Q: What does DD-r2SCANH with spin-orbit coupling give for spinel ZnIn$_{2}$O$_{4}$?
A: The calculated energy band gap is 4.0 eV.

Task: estimate the r²SCAN result for the (100) surface of Sc2CoIr5B2 (P4/mbm) (no spin).
Answer: surface energy per unit area 2.5 J m-2

Q: What does HSE06 give for PbZrO4 (P2/c)?
A: The calculated smallest direct gap is 3.43 eV and the calculated E$_{g}$ (with SOC) is 3.29 eV.

Q: What does HSE06 give for Zn$_{7}$FeTa$_{16}$N$_{32}$ (P1)?
A: The calculated energy band gap is 0.5 eV.

Task: estimate the DD-RSH-CAM with spin-orbit coupling result for RbAlH$_{2}$ (Cmcm).
Answer: calculated DD-RSH-CAM E$_{g}$(min. direct) − E$_{g}$(fundamental) 0.00 eV

Q: What does r²SCAN give for Ba$_{7}$Co$_{6}$O$_{19}$ (C2/m)?
A: The E$_{form}$ is -2.1 eV per atom.

Task: estimate the r2SCAN+rVV10 result for ordered InAs$_{0.875}$P$_{0.125}$ (F$\bar{4}$3m).
Answer: bulk modulus 61 GPa

Q: What does the study of doping limits (r2SCAN+rVV10, against HSE06's band edges) give for Ga2Te5 (I4/m)?
A: The n-type dopability limit below the conduction-band minimum (CBM) is 0.294 eV and the p-type doping limit above the VBM is 0.11 eV.